First-principles data

CaIn<sub>2</sub>O<sub>4</sub> (No. 11) by r²SCAN -> m<sub>e</sub>* 0.33 m₀
LaLuY2O6 (Pm) by LDA -> m<sub>e</sub>* 1.10 m₀
AgI<sub>5</sub>Li<sub>4</sub> (No. 160) by LDA -> m<sub>e</sub>* 0.30 m₀
AgBiK<sub>2</sub>Rb<sub>3</sub>Sb (No. 160) by r²SCAN+SOC -> m<sub>e</sub>* 0.16 m₀
AsBiK<sub>2</sub>Li<sub>4</sub> (No. 25) by PBEsol+D3(BJ) -> m<sub>e</sub>* 0.18 m₀
AgCs<sub>5</sub>O<sub>2</sub>Te (No. 123) by r²SCAN -> m<sub>e</sub>* 0.58 m₀
Cd<sub>3</sub>PbS<sub>4</sub> (No. 121) by MS1 -> m<sub>e</sub>* 0.64 m₀
CaSSe<sub>3</sub>Zn<sub>3</sub> (No. 156) by optB88-vdW -> m<sub>e</sub>* 0.14 m₀